1. C11H12CuMoN2O9P2 (space group P-1): r2SCAN+rVV10 ΔE to next VB (same spin) 0.00 eV, separation of the valence-band edges of the two spin channels 0.31 eV
2. LiVH4P4O14 (space group P-1): r2SCAN+U+rVV10 ΔE to next VB (same spin) 0.17 eV
3. CsLiPu2Se4 (space group Cmcm): r2SCAN+rVV10 ΔE to next VB (same spin) 0.00 eV
4. MgNiO2 (space group R-3m): r2SCAN+U ΔE to next VB (same spin) 0.00 eV